a single Ir adatom at a B step (with a triangular microfacet), with Sn in every second site of its edge, of Ir(111)
functional: r2SCAN+rVV10
remark: the adatom is metastable, as it's lower once it enters or rearranges the surface; the added element's arrangement is assumed
distance to the nearest Ir atom (at the step's foot): 2.50 Å
Bader charge (at the step's foot): -0.19 e
magnitude of its Hirshfeld spin moment (at the step's foot): 0.11 μB

single Ru adatom on a pseudomorphic Ir bilayer on Ru(0001)
functional: r2SCAN+rVV10
remark: the program warned about an electronic state; functionals disagree on its spin; the added element's arrangement is assumed
distance to the nearest Ir atom (at the easiest hop's saddle): 2.39 Å
height above the clean surface's outermost atom (at the easiest hop's saddle): 1.90 Å
Bader charge (at the easiest hop's saddle): 0.37 e
magnitude of its Hirshfeld spin moment (at the easiest hop's saddle): 2.34 μB

single Rh adatom on the Rh_0.75Ir_0.25 surface alloy on Rh(111) (alloyed in the top layer only)
functional: DFT (PBEsol)
remark: the added element's arrangement is assumed
distance to the nearest Ir atom (at its lowest site): 2.40 Å
height above the clean surface's outermost atom (at its lowest site): 1.86 Å
Bader charge (at its lowest site): 0.03 e
magnitude of its Hirshfeld spin moment (at its lowest site): 0.00 μB